We ran DFT (r2SCAN) on Cl on the Mo site at the tetragonal MoSi2(110)/O-terminated α-quartz SiO2(0001) coincidence interface (most stable solute position, Γ = 1/1.59 atoms/nm², 9:7 interface supercell, twisted by 19°, SiO2 lattice strained 4.4% and 4%) (remark: an idealized interface, with no sites tried inside the SiO2; the partner has distorted; a lower, rearranged form isn't counted) and found that its nearest Si neighbor distance of the Cl solute is 2.20 Å, its nearest Mo neighbor distance of the Cl solute is 2.76 Å, its nearest O neighbor distance of the Cl solute is 2.78 Å, its Bader charge of the Cl solute is -0.74 e and its site volume of the Cl solute from Voronoi tessellation is 22.3 Å³. When Cl substituting for Si at the metastable form of the coincidence interface of Si-terminated NiSi2(111) with N-terminated TiN(111) (most stable solute position, Γ = 1/0.88 atoms/nm², 7:12 interface supercell, twisted by 10.9°, TiN lattice strained -2.8% and -2.8%) is calculated with DFT (r2SCAN) (remark: an idealized interface, with no sites tried inside the TiN; the clean interface may be only metastable), the nearest Si neighbor distance of the Cl solute is 2.18 Å, the nearest Ni neighbor distance of the Cl solute is 2.23 Å, the nearest N neighbor distance of the Cl solute is 2.91 Å, the Bader charge of the Cl solute is -0.74 e and the site volume of the Cl solute from Voronoi tessellation is 16.6 Å³.